First-principles data

| Crystal | Space group | Theory | Result |
|---|---|---|---|
| BaHgTl | P63/mmc, no. 194 | r2SCAN | density ρ 9.04 g/cc; ΔE vs. competing phases -1 meV/atom; cohesive energy 2.08 eV atom⁻¹; Fermi-level density of states 0.23 per eV per atom |
| Na2Co2O5 | Ccc2, no. 37 | r2SCAN | density ρ 2.83 g/cc; ΔE vs. competing phases 146 meV/atom; cohesive energy 4.14 eV atom⁻¹ |